Computed values

crystal, system, theory, defect formation enthalpy with the Fermi energy at midgap [eV]
half-Heusler DyNiBi, "Te substitutional on Bi, optimal growth conditions for forming the defect", r2SCAN with HSE06 band edges, 0.55